Computed values

1. GaN, pair made of Fe replacing Ga and Li at an interstitial site, charge +1, spin 5/2, about Cs symmetry, nucleus: Ga with 4 N at 1.94 to 1.95 Å, 3.2 Å from the atom with the most spin, mean of 2 alike: PBEsol on HSE06 geometries (remark: the isotropic part lacks core polarization) isotropic hf interaction constant a of ⁶⁹Ga 10.3 MHz, axial hyperfine coupling constant b of ⁶⁹Ga (with A∥ = a + 2b) 1.24 MHz
2. ZnO, Re replacing Zn, charge +3, spin 1, about C3v symmetry, nucleus: O with 1 Re at 1.86 Å and 3 Zn at 2.12 to 2.23 Å, 1.86 Å from the atom with the most spin, mean of 3 alike: HSE06 p-orbital spin population in the atom's PAW sphere 0.043 electrons
3. CH$_{3}$CH$_{2}$I(a) → C$_{2}$H$_{5}$(a) + I(a) on Rh(111) precovered with 1.3 hexafluoroacetylacetonato ligands/nm², 1.57 nm² cell, hfac: hexafluoroacetylacetonate: rev-vdW-DF2 (remark: further bonds break past the saddle) stretched C-I bond length in the TS geometry (bond breaking) 2.83 Å, imaginary frequency of the transition state (magnitude, rigid slab) 87 cm^-1, net Bader charge of the adsorbate at the transition state 0.29 e, E$_{ZPE}$(TS) − E$_{ZPE}$(IS) -0.11 eV
4. the reaction CH3CHCH2N(CH3)CH3* → CH3N(CH3)CH2CHCH2* + H* on Al-terminated Ni2Al3(10-11): rev-vdW-DF2 (remark: this method missed its lab check; the barrier may be too low, as DFT didn't follow the whole path) activation energy from the adsorbed reactant 1.52 eV
5. MoSi$_{2}$(001)/Pca2_1-HfO$_{2}$(001)/MoSi$_{2}$(001) junction in short circuit with Si termination of both electrodes, 8 cation planes thick, tetragonal MoSi2 strained to fit the film, abrupt single-domain model, polarization counted from cubic fluorite, polarized from bottom to top, with one O moved from the film's outermost layer into the electrode at the top interface, one per 52 Å², neutral cell: PBEsol with a finer k-mesh on r2SCAN+rVV10 geometries (remark: the same calculation in r2SCAN+rVV10 missed its lab check) reaction energy for oxygen transfer from the film into the electrode 4.17 eV
6. individual Cl atom on the (0001) surface of Mg: r2SCAN+rVV10 (remark: this method missed its lab check on barriers) adatom migration barrier for hopping in the most favorable direction 0.178 eV
7. layered hexagonal (held flat) AlN with Ca on 6.25% of the cation sites and compensating vacancies on 2.08% of the N sites, stress-free, one quasi-random Al45Ca3N47 cell: r2SCAN+rVV10 average Bader charge of Al 2.52 e, average Bader charge of Ca 1.38 e, average Bader charge of N -2.50 e
8. reaction Ni(dmap)2* → Ni(dmap)* + dmap* on Ni/Si-terminated NiSi(010) (axes b < a < c), dmap: 1-dimethylamino-2-propoxide: r2SCAN+rVV10//rev-vdW-DF2 (remark: this method puts whole depositions too far uphill) ΔE$_{r}$ (each adsorbed species calculated separately) -2.44 eV